* ZrOs on AlGaN2(000-1): r2SCAN γ_int 1.34 J/m2
* ZrC on Si(111): r2SCAN γ_int 0.73 J/m2
* AlGaAs2(001) with a ZrNi3 overlayer: r2SCAN γ_int 0.86 J/m2
* GaSb(110) with a Zn overlayer: r2SCAN γ_int 0.64 J/m2
* 6H-SiC(0001) with a Rh2P overlayer: r2SCAN γ_int 1.40 J/m2
* Mo2B on β-Ga2O3(001): r2SCAN γ_int 2.24 J/m2
* CdSe(0001) with a VNi2 overlayer: r2SCAN γ_int 0.91 J/m2
* GaN(10-10) with an In overlayer: r2SCAN γ_int 1.20 J/m2
* ZnS(001) with a VNi3 overlayer: r2SCAN γ_int 1.22 J/m2
* Si(001) with a Ta5Sb4 overlayer: r2SCAN γ_int 1.28 J/m2
* VNi3 on Ge(001): r2SCAN γ_int 0.57 J/m2
* Ti2N on H-terminated diamond(111): r2SCAN γ_int 1.54 J/m2
* ScGe on Si(001): r2SCAN γ_int -0.12 J/m2
* Si(111) with a CrSi overlayer, with interfacial Mo: r2SCAN γ_int 0.63 J/m2
* AlN(10-10) with a La2Ni3 overlayer: r2SCAN γ_int 1.31 J/m2
* F-terminated diamond(110) with a Ni2Si overlayer: r2SCAN γ_int -2.66 J/m2